orthorhombic Au₂Ag₃Pd₃ (space group Immm, #71) was studied in r2SCAN, where its DOS at EF equals 0.27 per eV per atom.